Q: What does PBEsol + Landauer transport give for Mo at the Σ11 (113)[1-10] symmetric tilt grain boundary in fcc Cu (substitutional (Cu replaced), solute loading 4.72 atoms per nm²) (remark: the same calculation in r2SCAN missed its lab check on pure metals' clean boundaries; what a magnetic solute adds depends strongly on the functional; the functionals differ on the solute's moment; may not be converged; its magnetic state is unsure)?
A: The spin-up RA product is 2.27 fΩ m² and the specific resistance of the spin-down channel is 2.27 fΩ m².

Task: estimate the ωB97M-V//ωB97X-D3(BJ) result for O⁺ fragment ion production via e⁻ + FeOBr<sub>2</sub> → FeBr<sub>2</sub> + O⁺ + 2e⁻ in the gas phase (remark: not checked against measurements; unsure, as CCSD(T) disagrees; the double hybrid and the other functionals disagree).
Answer: thermochemical threshold at 0 K 15.66 eV

Task: estimate the PBEsol ΔSCF on r2SCAN+rVV10 geometries result for a surface Mo atom (bonded to 10 Mo, and to 3 C of the adsorbate; 0.2 Å above the adsorbate-free surface's top heavy atom) beside the adsorbed product of the step Pt(MeCp)Me3 → Pt(MeCp)Me2* + Me* on bare Mo(110) slab (adsorbate coverage of 0.89 per nm²) (remark: its lab check passed, but had no case like this; the product may have lower forms).
Answer: Mo 3d5/2 XPS peak position on a Fermi-referenced binding-energy scale calibrated with one measured line 227.84 eV and Mo 3d5/2 core-level shift with respect to the substrate line -0.05 eV

Task: estimate the ωB97M-V/SMD//B3LYP-D4 result for the third transition state in the aqueous cleavage of the Si-O bond of Si(OH)3-OGe(OH)3 (a cluster model of SiGe's oxide) by water (helped by H3PO4) (3 further explicit waters, etchant at 1 mol/L, associative path; at this point: H transfer).
Answer: Si-O Wiberg bond order (bond to the leaving group) 0.43, IAO net charge q(Si) of the central atom 1.88 e and net atomic charge of the leaving O from IAO population analysis -0.88 e

Task: estimate the rev-vdW-DF2//r2SCAN+rVV10 result for SiMe3(NHSiMe3) adsorbed on bare MgO(100) (undissociated, 0.71 molecules/nm²) (remark: not checked against measurements).
Answer: adsorption energy (negative if bound) -0.55 eV

Q: What does RPBE on rescaled r2SCAN geometries give for an unsupported Ø 1.5 nm nanowire with [0001] axial orientation, made of osmium (P6<sub>3</sub>/mmc, hexagonal) (54 atoms per unit cell) (remark: functionals differ widely on its moments)?
A: The g(E<sub>F</sub>), electronic density of states per atom at the Fermi level is 1.14 states/(eV atom).

Task: estimate the transition-state theory on HSE06-D3(BJ)//r2SCAN+rVV10 result for the reaction O-H* + CoCp2 → O-Co(C5H5)* + CpH (CoCp2 = bis(cyclopentadienyl)cobalt) at a full inhibitor layer of (dimethylamino)trimethylsilane (bound by SiMe3(NMe2) + H* → SiC3H9* + C2H7N; 2.8 per nm²) on amorphous SiO2 with 4.1 OH per nm² (1.45 nm² cell, gas at 10 Pa) (remark: not checked against measurements; a higher saddle may lie on the way; a spectator ligand has slipped on or left its metal; from a constrained structure, not a true saddle; one patch of a glass that a learned potential made; the slab has a lower form; with estimated vibrations).
Answer: log10 of the back-reaction rate constant in s⁻¹ at 250 °C 10.2

Q: What does HSE06 on r2SCAN geometries give for an In atom (neighbours O at 2.03, 2.05, 2.13 and 2.17 Å; nearest metal Ga at 3.29 Å; 4.56 Å from the defect) at an O vacancy holding two H (charge +1; as H2; the missing O was bonded to 3 Ga; nearest metals Ga at 1.8 Å, Ga at 2.2 Å, Ga at 2.3 Å, Ga at 3.3 Å and In at 3.4 Å) in a-In-Ga-O (cation ratio In:Ga = 1:1) (remark: a learned potential made the glass; it may ionize in a larger cell; this form is never the stable one in HSE06)?
A: The s-like net spin within the atom's PAW radius is 0.002 electrons, the atomic p spin population (PAW sphere) is 0.000 electrons and the spin-up minus spin-down d occupation in the atom's PAW sphere is 0.000 electrons.

Task: estimate the LDA result for tetragonal (P42/nmc) HfO2 with Al on 3.12% of the cation sites and F on 1.56% of the anion sites (stress-free, one quasi-random Hf31AlO63F cell) (remark: the same calculation in r2SCAN+rVV10 missed its lab check; functionals disagree widely).
Answer: direction-averaged clamped-strain static permittivity 52.6, smallest principal value of ε<sub>r</sub>^S (static) 18.9, intermediate principal value of the clamped static dielectric tensor 68.8 and largest principal static ε<sub>r</sub> at constant strain 70.2

Task: estimate the rev-vdW-DF2 result for a single Ti atom adsorbed on the bare (001) surface of W<sub>2</sub>N in the tetragonal β-Mo<sub>2</sub>N structure (remark: the same calculation in r2SCAN+rVV10 missed its lab check on barriers; the adatom is metastable, as it's lower once it enters or rearranges the surface; the surface is metastable, as it has a lower form).
Answer: surface migration energy by the hopping mechanism, easiest direction 0.800 eV

Q: What does ωB97M-V//r2SCAN+rVV10 with a CCSD(T) cluster correction give for the etch step (*Si)2(*SiH)SiH + HF(g) + HF(g) → (*Si)2(*SiH)SiF + HF(g) + H2(g) (HF replacing H, with a second HF as the proton's relay) on mono-H-terminated Si(100)-(2×1) (one H bonded to each dimer atom) (1.18 nm² supercell) (remark: not checked against measurements)?
A: The E<sub>ads</sub> of both molecules together before reaction (negative if bound) is -0.45 eV, the reaction energy at infinite separation of both reactants and products is -0.91 eV, the ΔE<sub>rxn</sub> (separated reactants → adsorbed products, before desorption) is -1.32 eV and the ΔE<sub>des</sub> for both gaseous products is 0.41 eV.

Q: What does HSE06-D3(BJ) on r2SCAN+rVV10 geometries give for a parallel bilayer of CdI2-type PbCl2 on InSe in AbbA CaB stacking (stacking order: bottom → top, anions: uppercase, in-plane lattices: strained to match) (remark: not checked against measurements; sensitive to the layer spacing, which this method didn't relax)?
A: The total-energy difference E<sub>tot</sub> − E<sub>tot</sub>(AbbA BcA) is -9.81 meV per unit cell.

Task: estimate the r2SCAN+rVV10 result for a regular Al-O bond near the interface of amorphous Al2O3 on amorphous In3GaZn2O8 (0.0 Å into the amorphous Al2O3 from interface 1, total charge 0, reaction: among the atoms of Al-O + HF, a step that breaks Zn-O, Zn-O, O-H, O-Al and Al-O and forms Ga-O, Zn-O, Zn-O, Zn-O, O-H and Al-O) (remark: one path at one site in one model; a more direct path may be much lower; may include a change elsewhere in the stack; not checked against measurements).
Answer: energy of the transition state with respect to the neutral site plus free HF 0.10 eV

Task: estimate the transition-state theory on rev-vdW-DF2//r2SCAN+rVV10 result for the reaction Ru(tmm)(CO)3 → C7H5O3Ru* + H* (by C-H scission; Ru(tmm)(CO)3 = tricarbonyl(trimethylenemethane)ruthenium) at a full inhibitor layer of methanethiol (bound by MeSH → CH3S* + ½ H2; 6.3 per nm²) on Ru(0001) (clean surface) (supercell area 1.57 nm², p<sub>gas</sub> = 10 Pa) (remark: not checked against measurements; an unconfirmed saddle; assumes that the H is carried off; the inhibitors move aside, over an unknown barrier; with estimated vibrations).
Answer: log10(net TOF / s⁻¹) at 150 °C, without competing reactions -23.9, log10(net TOF / s⁻¹) at 250 °C, without competing reactions -19.6 and log10(net TOF / s⁻¹) at 350 °C, without competing reactions -16.6

Task: estimate the PBE0-D3(BJ) result for gaseous WO2F2.
Answer: μ 1.71 D, highest occupied molecular orbital (HOMO) energy -9.81 eV, computed frontier orbital energy gap 7.22 eV, ZPE 29.1 kJ/mol, S°(298 K) 321 J/(mol K) and harmonic wavenumber of the strongest infrared band 718 1/cm

Task: estimate the rev-vdW-DF2//r2SCAN+rVV10 result for the reaction Co* + CO(g) → Co(CO)(g) at the added Co atom (originally bonded to 3 Co) on adatom-bearing Co(0001) (1.31 nm² supercell) (remark: not checked against measurements).
Answer: ΔE<sub>rxn</sub> per atom removed (overall reaction) 1.97 eV

Task: estimate the r2SCAN result for Ni vacancy in Al3Ni (Pnma) (remark: not checked against measurements; a lower path may exist).
Answer: migration volume along a 7.2 Å³, Vineyard prefactor for migration along a 68 THz and imaginary mode frequency at the transition state (absolute value), hop along a 3.2 THz

Q: What does RPBE//rev-vdW-DF2 give for the bond-breaking step Al(N(CH<sub>3</sub>)<sub>2</sub>)I2_ads → Al(N(CH<sub>3</sub>)<sub>2</sub>)I_ads + I_ads on the Al/Sc-terminated Al<sub>3</sub>Sc(111) slab?
A: The intrinsic activation energy of the surface step, from the adsorbed reactant is 0.12 eV and the E<sub>a</sub>,app (from the gas-phase reactant) is -0.84 eV.

Q: What does ωB97M-V//r2SCAN+rVV10 give for atomic Cl on the bare rutile GeO<sub>2</sub>(110) surface (0.93 adsorbates per nm²) (remark: not checked against measurements; depends on the slab's thickness)?
A: The adsorption energy (negative if bound) is -0.75 eV and the adsorption energy relative to ½ Cl<sub>2</sub> is 0.50 eV.

Q: What does B2GP-PLYP-D3(BJ)//ωB97X-D3(BJ) give for the gas-phase dissociative ionization e⁻ + ZrCp2 → ZrCp⁺ + Cp + 2 e⁻ (remark: not checked against measurements)?
A: The thermochemical threshold at 0 K is 10.43 eV.

Q: What does PBEsol give for polar orthorhombic (Pca21) Hf0.5Zr0.5O2 with Ca on 3.12% of the cation sites and compensating vacancies on 1.56% of the O sites (clamped to the polar phase's (001) plane at -3% biaxial strain, in its own lowest orientation, one quasi-random Zr16Hf15CaO63 cell) (remark: not checked against measurements)?
A: The computed band-gap energy (counting any defect levels) is 3.63 eV.

Q: What does r2SCAN give for Cu migration by the interstitial mechanism in WN (Pm-3m) (remark: not checked against measurements; a lower path may be missing)?
A: The activation energy for migration in three dimensions is 4.14 eV and the formation energy of the highest transition state for Cu migration, referenced to bulk Cu is 6.60 eV.

Task: estimate the PBEsol ΔSCF on r2SCAN+rVV10 geometries result for a C atom (bonded to 2 H, C and S) of intact adsorbed BuSH on bare Ir(111) slab (adsorbate coverage of 0.98 per nm²) (remark: not checked against measurements).
Answer: core-level C 1s binding-energy shift (relative to C bonded to 2 H, C and S in gaseous BuSH, after adding the adsorbate-free surface's work function) -0.91 eV

Q: What does DD-RSH-CAM + a hydrogenic model with r2SCAN's band mass give for the Si<sub>Ga</sub> defect in Al<sub>7</sub>GaN<sub>8</sub> (Cm, monoclinic) (atomically ordered alloy) (remark: this method missed its lab check)?
A: The (+/0) defect level above the top of the valence band is 5.93 eV and the (+/0) defect level below the bottom of the conduction band is 0.06 eV.